DFT results

Calculations on a (11-20) slab of HfPd4Al3 (No. 166) (film thickness 4.4 Å) with HSE06 yield an electron work function of 4.47 eV.

Calculations on As substituting for Se (site 4 of 6) in a sheet of PdZrWSe6 (1 in 18) with LDA (remark: doubtful) yield an electron work function of 5.56 eV.

Calculations on a film with its surfaces parallel to the (001) planes of MoCo2 (thickness ≈ 8 Å, indexed as {0001} in the underlying hexagonal cell, Ru substituted for the outermost Co) with r2SCAN yield an electron work function of 5.10 eV.

With HSE06, we obtain for a (100) slab of In5N2P2Sb (No. 119) (film thickness 7.8 Å) an electron work function of 4.05 eV.

With GAM, we obtain for a (110) slab of Au2CuSn4 (No. 12) (film thickness 11.6 Å) an electron work function of 4.05 eV.

With PBEsol, we obtain for a (110) slab of Al2GeTe (No. 122) (film thickness 6.3 Å) an electron work function of 4.93 eV.

With HSE06, we obtain for the (100) surface of AgSn4Se5 (I4/m) (9.2 Å film) an electron work function of 4.72 eV.

Calculations on a film with its surfaces parallel to the (001) planes of Zr3Au2Zn4 (t_film ≈ 14 Å, surface ∥ parent {10-11}_hex, Cu replacing the outermost Zn) with PBEsol yield an electron work function of 4.12 eV.